[r2SCAN+rVV10] OH adsorbed on TiN(111), with a full layer of O in the places of the next N, and H on one O in three, coverage 1.08 per nm², intact (remark: an idealized termination; at best metastable, as a reacted form is lower in r2SCAN+rVV10; a bond of the surface opens): shortest bond from adsorbate O to surface Ti = 1.81 Å, largest change in O-H bond length on adsorption = -0.012 Å